- Hf2S3Te (P3m1): AM05+SOC mean density of states in a window of roughly ±0.2 eV centred on EF 0.237 states/eV per atom
- BaRhPO6 (P312): SevenNet-0+D3(BJ) (machine-learned potential) Hill shear modulus 35.20 GPa, polycrystalline Young's modulus (Hill) 94.80 GPa, C11 179.4 GPa, C12 108.8 GPa, C13 61.72 GPa, C33 132.2 GPa